[DFT-r2SCAN] Al3LaPd2 in P6/mmm, no. 191: compression modulus = 113 GPa
[PET-OMat-S (machine-learned potential)] AlAsCa2Cd2 in P-6, no. 174: compression modulus = 45 GPa
[SevenNet-0 (machine-learned potential)] MoO6Re in P4mm, no. 99: compression modulus = 151 GPa
[PET-MAD-S 1.6 (machine-learned potential)] Nb4AsP3 in Cc, Cc order with 50% unlike pairs: compression modulus = 167 GPa
[MACE-MPA-0 (machine-learned potential)] HfTa3Si4 in Pm: compression modulus = 185 GPa
[DFT-r2SCAN] wurtzite Si0.5Ge0.5 in P6_3mc, no. 186: compression modulus = 86 GPa
[DFT-PBEsol] MoNbSi4 in Cmmm, no. 65, on the lattice of CoMoSi4: compression modulus = 289 GPa
[WC] ordered Zn0.25Cd0.75Se in P-43m, no. 215: compression modulus = 58 GPa
[SevenNet-l3i5 (machine-learned potential)] ordered VS1.75Se0.25 in R3m, no. 160: compression modulus = 34 GPa
[DFT-PBEsol] zinc-blende CdS in F-43m: compression modulus = 61 GPa; vs observed: CdS (wurtzite, P63mc): bulk modulus 62.6 GPa
[DFT-r2SCAN] β-Sn in I41/amd: compression modulus = 55 GPa; vs observed: bulk modulus 58.2 GPa (cast)
[PET-OMat-S (machine-learned potential)] HgMnSSe in R3m, no. 160: compression modulus = 17 GPa
[EAM (force field)] CoCu in C2/m, no. 12: compression modulus = 140 GPa
[DFT-PBE] NaSb in P4/mmm, no. 123: compression modulus = 33 GPa
[MACE-MPA-0+D3(BJ) (machine-learned potential)] Bi3O6Sc in R3, no. 146: compression modulus = 97 GPa
[MACE-MPA-0 (machine-learned potential)] BaSnO2Se in P4/mmm: compression modulus = 75 GPa
[PET-OMAD-S (machine-learned potential)] CdZnSe2 in P-4m2: compression modulus = 56 GPa
[rVV10] HfPtSi in F-43m, no. 216: compression modulus = 154 GPa
[DFT-PBEsol] CdMgO8Sc4 in F-43m, no. 216: compression modulus = 153 GPa
[MACE-MPA-0 (machine-learned potential)] Ti2CoAl in P4/mmm: compression modulus = 138 GPa
[MACE-MPA-0 (machine-learned potential)] Si4TiW2Zr in Pm, no. 6 (remark: doubtful: it relaxed to a cell whose proportions differ from the given one's by over 8%): compression modulus = 161 GPa
[DFT-PBEsol] rock-salt gallium(III) phosphide in Fm-3m, no. 225: compression modulus = 93 GPa; vs observed: GaP (F-43m): bulk modulus 88 GPa (293 K)
[PET-OMAD-S (machine-learned potential)] C2MgTl2 in P-3m1, no. 164: compression modulus = 62 GPa
[DFT-PBE] zinc-blende boron phosphide in F-43m, no. 216: compression modulus = 163 GPa; vs observed: bulk modulus 173 GPa